Calculated properties

formula, space group, system, functional, result
FeB-type TiSi, Pnma, -, LDA, density of electronic states g(E) within roughly 0.2 eV on either side of the Fermi level 0.288 states/eV per atom
MgCd2O3, Cm, -, HSE06@PBE, calculated bandgap 1.93 eV
monoclinic lanthanum orthotantalate, P2_1/c, "v_O^{0} (site 1 of 4), periodic cell with 24 atoms", r2SCAN, maximum host-atom displacement 0.145 Å
WMoN2, P3m1, "neutral N vacancy (next to 1 Mo and 3 W), 36-atom cell", PBEsol, density of electronic states g(E) within roughly 0.4 eV on either side of the Fermi level 0.664 states/eV per atom